First-principles data

| Compound | System | Method | Remark | Result |
|---|---|---|---|---|
| amorphous SiO2 with 4.1 OH/nm² | reaction O-H* + RuCpEt(CO)2 → O-RuEt(CO)2* + CpH (RuCpEt(CO)2 = dicarbonyl(cyclopentadienyl)(ethyl)ruthenium), at a gas pressure of 10 Pa, in a 1.45 nm² simulation cell | transition-state theory on optB88-vdW//r2SCAN+rVV10 | r2SCAN+rVV10 missed its lab check on sticking probabilities; one patch of a glass that a learned potential made; the adsorbed and transition states count from slightly different forms of the surface; the reference surface relaxed to a lower form; the slab has a lower form; with estimated vibrations | log10 of the first-order rate constant for reaction of the adsorbed species, in s⁻¹, at 250 °C 0.9 |
| a-Si3N4 surface bearing 4.3 NH2 groups and 4.3 NH groups per nm² | reaction Ru(dmbd)(CO)3 → RuC9H10O3(NH2)* (in which the surface's Si-N bond parts, with what it took from the surface in brackets; Ru(dmbd)(CO)3 = tricarbonyl(2,3-dimethylbutadiene)ruthenium) at a full inhibitor layer of acetylacetone (enol) (bound by Hacac + NH2* → C5H7O2* + NH3; 3.4 per nm²), less one molecule per cell,, at a gas pressure of 10 Pa, in a 1.16 nm² simulation cell | transition-state theory on HSE06-D3(BJ)//r2SCAN+rVV10 | not checked against measurements; its edge-sharing tetrahedra may be unusually reactive; one patch of a glass that a learned potential made; the slab has a lower form; with estimated vibrations | log10 of the first-order rate constant for reaction of the adsorbed species, in s⁻¹, at 250 °C -6.1 |
| amorphous HfO2 with 6.7 OH per nm² | reaction MoO2Cl2 → MoO2Cl* + Cl* at a full inhibitor layer of (dimethylamino)trimethylsilane (bound by SiMe3(NMe2) + H* → SiC3H9* + C2H7N; 2.5 per nm²), 1.19 nm² cell, gas at 10 Pa | transition-state theory on rev-vdW-DF2//r2SCAN+rVV10 | not checked against measurements; one patch of a glass that a learned potential made; with estimated vibrations | log10 of the first-order rate constant for reaction of the adsorbed species, in s⁻¹, at 400 °C 3.4 |